formula  space group  case  method  remark  surface energy [J/m2]
Ni6Zn2C  Fm-3m  (111) surface, 8.3 Å film  r2SCAN+rVV10  -  2.46
Pd$_{3}$Zn$_{2}$Al$_{2}$  R$\bar{3}$m, no. 166  (0001) face, 20.4 Å film  MACE-MPA-0 (machine-learned potential)  -  1.00
ordered Mg$_{0.25}$Cd$_{0.5}$Hg$_{0.25}$Te  P3m1, no. 156  (11$\bar{2}$0) face, 6.9 Å film  MACE-MPA-0+D3(BJ) (machine-learned potential)  -  0.33
V4WRu  Cmmm  (100) surface, 6.3 Å film  HSE  doubtful: it includes the strain energy of another functional's geometry  3.37
CsCNSe  Pnma, no. 62  (010) face, 6.3 Å film  GGA-PBEsol  -  0.09
In$_{3}$BiSe  P2$_{1}$/m, no. 11  (100) face, 13.0 Å film  LDA  doubtful: it includes the strain energy of another functional's geometry  0.53
Ba$_{6}$Pd$_{2}$Zn  P$\bar{3}$1m, no. 162  (11$\bar{2}$0) face, 7.9 Å film  HISS  doubtful: it includes the strain energy of another functional's geometry  0.42
NiAuSn$_{6}$  R$\bar{3}$, no. 148  (10$\bar{1}$0) face, 9.2 Å film  PET-OMat-S (machine-learned potential)  -  0.44
BaIn$_{2}$Te$_{4}$  P4/nbm, no. 125  (101) face, 13.6 Å film  HSE  -  0.39
CaTi$_{2}$Ir$_{2}$  I4/mmm, no. 139  (100) face, 8.4 Å film  HSE  doubtful: it includes the strain energy of another functional's geometry  1.71
PtGeTe  P213  (001) surface, 15.6 Å film  PET-OMat-S (machine-learned potential)  -  0.67
IrAsTe  Pca2$_{1}$, no. 29  (010) face, 18.5 Å film  r²SCAN  -  0.91